formula & case & theory & remark & activation energy from the adsorbed reactant [eV] \\
\hline
Mo((CH$_{3}$)$_{3}$CN)2(N(CH$_{3}$)$_{2}$)2* → Mo((CH$_{3}$)$_{3}$CN)(N(CH$_{3}$)$_{2}$)2* + (CH$_{3}$)$_{3}$CN* on Mo(110) at an Zn precoverage of 14.3 nm⁻² & A = 1.75 nm² & RPBE//rev-vdW-DF2 & the reactant is unbound in this method, so this means little & 2.60 \\